[DFT-PBEsol] Be4SO3 [#38], +2% (001) biaxial strain, out-of-plane dimension fixed: E_strain = 7.939 meV atom⁻¹, average in-plane stress (σxx + σyy)/2 (tensile > 0) = 6.913 GPa